DFT results

* cubic K2PdH6 (potassium palladium hydride) in Fm-3m, No. 225, on the lattice of Rb2PdH6: DFT-PBEsol (remark: without LO-TO splitting) highest zone-center phonon 1935 cm-1
* orthorhombic intermetallic TaAu in Cmme, No. 67, at 10 GPa: hybrid DFT (HSE06) (remark: without LO-TO splitting) highest zone-center phonon 204 cm-1
* Bi2SO6 in Ccce: r2SCAN+D4 (remark: without LO-TO splitting) highest zone-center phonon 1130 cm-1
* tetragonal ordered Hf0.5Zr0.5NbSi in I4mm, No. 107: hybrid DFT (HSE06) (remark: without LO-TO splitting) highest zone-center phonon 362 cm-1
* perovskite KZnF3 in Pm-3m, +3% biaxial strain in the (001) plane: DFT-PBEsol (remark: without LO-TO splitting) highest zone-center phonon 467 cm-1 [experiment: unstrained KZnF3 (cubic perovskite, Pm-3m): highest zone-centre phonon = 440 cm⁻¹ (highest of three infrared-active f1u modes, infrared absorption)]
* trigonal BaPtBiO6 (barium platinum bismuth oxide) in P312, No. 149, +0.5% uniaxial strain along [11-20]: DFT (r2SCAN) (remark: without LO-TO splitting) highest zone-center phonon 637 cm-1
* SnPtSe4 in Imma: DFT (r2SCAN) (remark: without LO-TO splitting) highest zone-center phonon 230 cm-1
* orthorhombic intermetallic NbNi5 in Cmmm, No. 65: DFT-PBEsol (remark: without LO-TO splitting) highest zone-center phonon 274 cm-1
* Cd3Zn2Te5 in R3m, +1.5% uniaxial strain along [11-20]: PET-OMat-S (machine-learned potential) (remark: without LO-TO splitting) highest zone-center phonon 175 cm-1
* tetragonal intermetallic Zr2TiNi in P4/mmm, No. 123: DFT-PBEsol (remark: without LO-TO splitting) highest zone-center phonon 250 cm-1
* rhombohedral CsBiTe2 (cesium bismuth telluride) in R-3m, No. 166: DFT (LDA) (remark: without LO-TO splitting) highest zone-center phonon 134 cm-1
* Ba6SSe3Te2 in C2/m: PET-OMAD-S (machine-learned potential) (remark: without LO-TO splitting) highest zone-center phonon 159 cm-1
* Au2Ag3 in I4/mmm, at 3 GPa: DFT (LDA) (remark: without LO-TO splitting) highest zone-center phonon 191 cm-1
* CdMg7O8 in P3m1: DFT (r2SCAN) (remark: without LO-TO splitting) highest zone-center phonon 580 cm-1
* orthorhombic BW, -0.5% uniaxial strain along [001]: DFT-PBEsol (remark: without LO-TO splitting) highest zone-center phonon 690 cm-1
* rhombohedral O2P2Pt in R-3m, No. 166, at 3 GPa: rVV10 (remark: without LO-TO splitting) highest zone-center phonon 566 cm-1